Calculated properties

Sc-doped wurtzite GaN with Sc on 33.3% of cation sites, confined to alternate (0001) planes, zero stress, Ga32Sc16N48 supercell, lowest-energy unconstrained polarization switching path found for 48 formula units | PBEsol (remark: not checked against measurements) | barrier height for polarization switching 81.7 meV per formula unit
gaseous MoCp2⁻, doublet, anion of: bis(cyclopentadienyl)molybdenum | ωB97X-D3(BJ) | centre-to-ligand Mo–C distance 2.249 Å | Cp(centroid)–Mo–Cp(centroid) angle 180 degrees
the aqueous cleavage of the Hf-N bond of Hf(OH)3-NH2 (a cluster model of the oxidised surface of a nitride of Hf) by F⁻, 3 further explicit waters, etchant at 1 mol/L, a path on which the metal first binds the new group | ωB97M-V/C-PCM//B3LYP-D4 (remark: this method missed its lab check; includes the metal's uptake of water; the metal may hold too few waters) | ΔGRC relative to isolated reactants (T = 25 °C) -148.9 kJ mol⁻¹ | Gibbs free energy of the first transition state (Hf-F bond formation) relative to the separated reactants at 25 °C -116.2 kJ mol⁻¹ | intermediate free energy referenced to the free reactants (bond not yet broken, entering group other than water bonded to the metal, 25 °C) -190.4 kJ mol⁻¹ | Gibbs energy at 25 °C of the second transition state, where the hafnium–nitrogen bond breaks, referenced to infinitely separated reactants -137.2 kJ mol⁻¹ | free energy of the product complex with respect to the isolated reactants at 25 °C -167.1 kJ mol⁻¹
Al(C2H5)I* → Al(C2H5)* + I* step on the Al-terminated γ-TiAl(110) slab | harmonic transition-state theory on optB88-vdW//rev-vdW-DF2 (remark: the same calculation in rev-vdW-DF2 missed its lab check on barriers) | log10 k_fwd (s⁻¹) at 200 °C 12.0 | log10 k_fwd (s⁻¹) at 300 °C 12.1 | log10 k_fwd (s⁻¹) at 400 °C 12.1 | log10 of the reverse rate coefficient in s⁻¹ per surface site at 300 °C, for unit coverages of the reacting species 12.1